| Formula | Symmetry | System | Method | Result |
|---|---|---|---|---|
| Ag1 Al7 La2 | P4mm, No. 99 | - | rev-vdW-DF2 | density of states within about 0.4 eV of the Fermi energy 0.401 states/eV per atom |
| As1 Cl1 Nb1 O5 Rb1 | P4/nmm, No. 129 | Va_Rb⁰, 36 atoms per supercell | DFT (PBEsol) | net μ_spin per cell 1 Bohr magnetons; maximum spin magnetic moment on a single atom 0.171 Bohr magnetons |
| Au1 Nb1 | Cmme, No. 67 | Mo_Nb, 1 out of 16 | DFT (r2SCAN) | density of states within about 0.4 eV of the Fermi energy 0.607 states/eV per atom |
| As2 Mo3 P1 | R32, No. 155 | - | DFT (PBEsol) | atomic volume 15 A^3/atom |